Calculated properties

KSnSO4F (P-1) | DFT-r2SCAN | rms vibrational amplitude of S in the a direction at 298 K: 0.130 Å | b-axis RMS displacement of S at 298 K: 0.104 Å | 298 K rms displacement ⟨u_c²⟩^(1/2) of sulfur atoms: 0.133 Å | rms vibrational amplitude of O in the a direction at 298 K: 0.160 Å | b-axis RMS displacement of O at 298 K: 0.150 Å | 298 K rms displacement ⟨u_c²⟩^(1/2) of oxygen atoms: 0.174 Å
beta-titanium hydrogen phosphate | r2SCAN+rVV10 | rms vibrational amplitude of P in the a direction at 298 K: 0.071 Å | b-axis RMS displacement of P at 298 K: 0.091 Å | 298 K rms displacement ⟨u_c²⟩^(1/2) of phosphorus atoms: 0.079 Å | rms vibrational amplitude of O in the a direction at 298 K: 0.107 Å | b-axis RMS displacement of O at 298 K: 0.129 Å | 298 K rms displacement ⟨u_c²⟩^(1/2) of oxygen atoms: 0.110 Å
GaLaSe2 (Pm) | r2SCAN+rVV10 | rms vibrational amplitude of La in the a direction at 298 K: 0.074 Å | b-axis RMS displacement of La at 298 K: 0.076 Å | 298 K rms displacement ⟨u_c²⟩^(1/2) of lanthanum atoms: 0.082 Å | rms vibrational amplitude of Ga in the a direction at 298 K: 0.128 Å | b-axis RMS displacement of Ga at 298 K: 0.102 Å | 298 K rms displacement ⟨u_c²⟩^(1/2) of gallium atoms: 0.094 Å
IrCoLaO6 (P312) | r2SCAN+U | 298 K rms displacement ⟨u_c²⟩^(1/2) of oxygen atoms: 0.094 Å | √⟨u_⊥c²⟩ of O at 298 K: 0.087 Å
InLaBa2S5 (Cmc21) | r2SCAN+rVV10 | rms vibrational amplitude of Ba in the a direction at 298 K: 0.092 Å | b-axis RMS displacement of Ba at 298 K: 0.109 Å | 298 K rms displacement ⟨u_c²⟩^(1/2) of barium atoms: 0.109 Å | rms vibrational amplitude of La in the a direction at 298 K: 0.082 Å | b-axis RMS displacement of La at 298 K: 0.105 Å | 298 K rms displacement ⟨u_c²⟩^(1/2) of lanthanum atoms: 0.103 Å
CoCrSe2 (Pmm2) | r2SCAN+rVV10 | rms vibrational amplitude of Se in the a direction at 298 K: 0.102 Å | b-axis RMS displacement of Se at 298 K: 0.101 Å | 298 K rms displacement ⟨u_c²⟩^(1/2) of selenium atoms: 0.109 Å
In2AlAsSe3 (Cm) | r2SCAN+rVV10 | rms vibrational amplitude of As in the a direction at 298 K: 0.106 Å | b-axis RMS displacement of As at 298 K: 0.101 Å | 298 K rms displacement ⟨u_c²⟩^(1/2) of arsenic atoms: 0.103 Å | rms vibrational amplitude of Se in the a direction at 298 K: 0.116 Å | b-axis RMS displacement of Se at 298 K: 0.134 Å | 298 K rms displacement ⟨u_c²⟩^(1/2) of selenium atoms: 0.115 Å
AuLaOTe (Cmme) | DFT-r2SCAN | rms vibrational amplitude of O in the a direction at 298 K: 0.082 Å | b-axis RMS displacement of O at 298 K: 0.085 Å | 298 K rms displacement ⟨u_c²⟩^(1/2) of oxygen atoms: 0.098 Å | rms vibrational amplitude of Te in the a direction at 298 K: 0.096 Å | b-axis RMS displacement of Te at 298 K: 0.112 Å | 298 K rms displacement ⟨u_c²⟩^(1/2) of tellurium atoms: 0.091 Å
MgInGaSe4 (I-4) | r2SCAN+rVV10 | 298 K rms displacement ⟨u_c²⟩^(1/2) of magnesium atoms: 0.132 Å | √⟨u_⊥c²⟩ of Mg at 298 K: 0.120 Å | 298 K rms displacement ⟨u_c²⟩^(1/2) of indium atoms: 0.119 Å | √⟨u_⊥c²⟩ of In at 298 K: 0.114 Å | 298 K rms displacement ⟨u_c²⟩^(1/2) of gallium atoms: 0.105 Å | √⟨u_⊥c²⟩ of Ga at 298 K: 0.122 Å
FeAg2GeS4 (I-4) | DFT-r2SCAN | 298 K rms displacement ⟨u_c²⟩^(1/2) of sulfur atoms: 0.121 Å | √⟨u_⊥c²⟩ of S at 298 K: 0.113 Å
CeBr3 (cerium bromide) (P63/m) | r2SCAN+U | 298 K rms displacement ⟨u_c²⟩^(1/2) of cerium atoms: 0.093 Å | √⟨u_⊥c²⟩ of Ce at 298 K: 0.116 Å | 298 K rms displacement ⟨u_c²⟩^(1/2) of bromine atoms: 0.113 Å | √⟨u_⊥c²⟩ of Br at 298 K: 0.119 Å
Rb2PdF6 (P63mc) | DFT-r2SCAN | 298 K rms displacement ⟨u_c²⟩^(1/2) of rubidium atoms: 0.147 Å | √⟨u_⊥c²⟩ of Rb at 298 K: 0.137 Å | 298 K rms displacement ⟨u_c²⟩^(1/2) of palladium atoms: 0.118 Å | √⟨u_⊥c²⟩ of Pd at 298 K: 0.110 Å | 298 K rms displacement ⟨u_c²⟩^(1/2) of fluorine atoms: 0.158 Å | √⟨u_⊥c²⟩ of F at 298 K: 0.149 Å
MoV2SiO6 (P1) | r2SCAN+U | rms vibrational amplitude of Si in the a direction at 298 K: 0.055 Å | b-axis RMS displacement of Si at 298 K: 0.055 Å | 298 K rms displacement ⟨u_c²⟩^(1/2) of silicon atoms: 0.055 Å | rms vibrational amplitude of O in the a direction at 298 K: 0.065 Å | b-axis RMS displacement of O at 298 K: 0.064 Å | 298 K rms displacement ⟨u_c²⟩^(1/2) of oxygen atoms: 0.066 Å
Ba2IrO6 (P63mc) | DFT-r2SCAN | 298 K rms displacement ⟨u_c²⟩^(1/2) of barium atoms: 0.103 Å | √⟨u_⊥c²⟩ of Ba at 298 K: 0.098 Å | 298 K rms displacement ⟨u_c²⟩^(1/2) of iridium atoms: 0.085 Å | √⟨u_⊥c²⟩ of Ir at 298 K: 0.078 Å | 298 K rms displacement ⟨u_c²⟩^(1/2) of oxygen atoms: 0.115 Å | √⟨u_⊥c²⟩ of O at 298 K: 0.113 Å
spinel Cu2GeO4 (I41/amd) | DFT-r2SCAN | 298 K rms displacement ⟨u_c²⟩^(1/2) of copper atoms: 0.102 Å | √⟨u_⊥c²⟩ of Cu at 298 K: 0.065 Å | 298 K rms displacement ⟨u_c²⟩^(1/2) of germanium atoms: 0.081 Å | √⟨u_⊥c²⟩ of Ge at 298 K: 0.059 Å | 298 K rms displacement ⟨u_c²⟩^(1/2) of oxygen atoms: 0.106 Å | √⟨u_⊥c²⟩ of O at 298 K: 0.072 Å
SnAg2SrS4 (I222) | DFT-r2SCAN | rms vibrational amplitude of Sn in the a direction at 298 K: 0.100 Å | b-axis RMS displacement of Sn at 298 K: 0.112 Å | 298 K rms displacement ⟨u_c²⟩^(1/2) of tin atoms: 0.106 Å | rms vibrational amplitude of S in the a direction at 298 K: 0.115 Å | b-axis RMS displacement of S at 298 K: 0.121 Å | 298 K rms displacement ⟨u_c²⟩^(1/2) of sulfur atoms: 0.131 Å
RuSrSbO6 (P312) | DFT-r2SCAN | 298 K rms displacement ⟨u_c²⟩^(1/2) of strontium atoms: 0.076 Å | √⟨u_⊥c²⟩ of Sr at 298 K: 0.093 Å | 298 K rms displacement ⟨u_c²⟩^(1/2) of ruthenium atoms: 0.080 Å | √⟨u_⊥c²⟩ of Ru at 298 K: 0.060 Å | 298 K rms displacement ⟨u_c²⟩^(1/2) of antimony atoms: 0.078 Å | √⟨u_⊥c²⟩ of Sb at 298 K: 0.061 Å
NH4NaPO3F·H2O (Pc) | r2SCAN+rVV10 | rms vibrational amplitude of O in the a direction at 298 K: 0.137 Å | b-axis RMS displacement of O at 298 K: 0.146 Å | 298 K rms displacement ⟨u_c²⟩^(1/2) of oxygen atoms: 0.138 Å | rms vibrational amplitude of N in the a direction at 298 K: 0.139 Å | b-axis RMS displacement of N at 298 K: 0.137 Å | 298 K rms displacement ⟨u_c²⟩^(1/2) of nitrogen atoms: 0.141 Å
SnSr2S4 (Ama2) | r2SCAN+rVV10 | rms vibrational amplitude of S in the a direction at 298 K: 0.114 Å | b-axis RMS displacement of S at 298 K: 0.120 Å | 298 K rms displacement ⟨u_c²⟩^(1/2) of sulfur atoms: 0.114 Å
TiYSi2O7 (C2) | r2SCAN+U | rms vibrational amplitude of Y in the a direction at 298 K: 0.064 Å | b-axis RMS displacement of Y at 298 K: 0.066 Å | 298 K rms displacement ⟨u_c²⟩^(1/2) of yttrium atoms: 0.085 Å | rms vibrational amplitude of Ti in the a direction at 298 K: 0.059 Å | b-axis RMS displacement of Ti at 298 K: 0.065 Å | 298 K rms displacement ⟨u_c²⟩^(1/2) of titanium atoms: 0.070 Å
ScYGe2O7 (C2) | DFT-r2SCAN | rms vibrational amplitude of Ge in the a direction at 298 K: 0.068 Å | b-axis RMS displacement of Ge at 298 K: 0.070 Å | 298 K rms displacement ⟨u_c²⟩^(1/2) of germanium atoms: 0.068 Å | rms vibrational amplitude of O in the a direction at 298 K: 0.090 Å | b-axis RMS displacement of O at 298 K: 0.092 Å | 298 K rms displacement ⟨u_c²⟩^(1/2) of oxygen atoms: 0.111 Å
Dy(HCO2)3 (R3m) | DFT-r2SCAN | 298 K rms displacement ⟨u_c²⟩^(1/2) of dysprosium atoms: 0.070 Å | √⟨u_⊥c²⟩ of Dy at 298 K: 0.072 Å | 298 K rms displacement ⟨u_c²⟩^(1/2) of hydrogen atoms: 0.113 Å | √⟨u_⊥c²⟩ of H at 298 K: 0.226 Å | 298 K rms displacement ⟨u_c²⟩^(1/2) of carbon atoms: 0.083 Å | √⟨u_⊥c²⟩ of C at 298 K: 0.106 Å
Cs3VO8C (Cm) | DFT-r2SCAN | rms vibrational amplitude of Cs in the a direction at 298 K: 0.174 Å | b-axis RMS displacement of Cs at 298 K: 0.155 Å | 298 K rms displacement ⟨u_c²⟩^(1/2) of cesium atoms: 0.151 Å | rms vibrational amplitude of V in the a direction at 298 K: 0.130 Å | b-axis RMS displacement of V at 298 K: 0.135 Å | 298 K rms displacement ⟨u_c²⟩^(1/2) of vanadium atoms: 0.119 Å
Co2NiSiO4 (Cm) | r2SCAN+U | rms vibrational amplitude of Ni in the a direction at 298 K: 0.098 Å | b-axis RMS displacement of Ni at 298 K: 0.074 Å | 298 K rms displacement ⟨u_c²⟩^(1/2) of nickel atoms: 0.093 Å | rms vibrational amplitude of Co in the a direction at 298 K: 0.091 Å | b-axis RMS displacement of Co at 298 K: 0.086 Å | 298 K rms displacement ⟨u_c²⟩^(1/2) of cobalt atoms: 0.086 Å